Formula	Symmetry	Method	Volume [Å³/atom]
In₄Au₃AgN₄I₄	C2	PET-MAD-S 1.6 (machine-learned potential)	24
La2Ni4SiGe3	Amm2	PBE	18
ordered Ge₀.₅Si₀.₅C	R3m	PBEsol	12
SnHf₃O₈	C2/m	SevenNet-0 (machine-learned potential)	13
Sr2HfSiO6	Fm-3m	r2SCAN	12
MgCaSiCO₆	R3	MACE-MPA-0 (machine-learned potential)	12
Ge₄AsS₂Cl	Pm	LDA	20
BaSrO2	P4/mmm	PET-OMAD-S (machine-learned potential)	19